First-principles data

yttrium hexaboride (Pm-3m, no. 221), P_B, 1 in 48; r²SCAN+D3(BJ)-ATM+SOC; N(E) within ~0.4 eV of E_F 0.130 states/eV per atom